Task: estimate the r2SCAN result for an O vacancy with added 2 F near the interface of amorphous Al2O3 on amorphous InGaZnO4 (2.5 Å into the amorphous InGaZnO4 from interface 2) (remark: one site in one model; a nearby site is lower; a lower state of another sort isn't counted; a lower structure may be missing; not checked against measurements).
Answer: binding energy relative to 2 separated F interstitials 6.3 Å deep in amorphous InGaZnO4 (positive for binding), with the Fermi level at the a-InGaZnO4 VBM 0.67 eV and E_bind (>0 if bound) with respect to 2 separate F_i at 6.3 Å inside a-InGaZnO4, EF at the a-InGaZnO4 mid-gap 2.23 eV